## triclinic C9H13ClN2O2 [P-1]
r2SCAN+rVV10 results
modulus of rigidity: 4.0 GPa
Young's modulus: 10.7 GPa
Poisson's ratio: 0.35
crystallographic density D_x: 1.43 g/cm^3
bulk modulus −V(∂P/∂V): 11.4 GPa
universal anisotropic index: 8.0